First-principles data

Compound	Space group	System	Functional	Remark	Photon energy at which the absorption coefficient reaches 1 μm⁻¹ [eV]
Ca4TiSn3Si4O20	P-1	gap: HSE06, wavelength: 589, thickness: 500	r²SCAN with independent particles and HSE06's gap, where absorption reaches 1 per μm	0.32 eV above the gap	5.52
CuNb2O6	Pbcn	-	r²SCAN+U with independent particles and r²SCAN+U's gap, where absorption reaches 1 per μm	by direct transitions alone, 0.09 eV above the indirect gap	2.43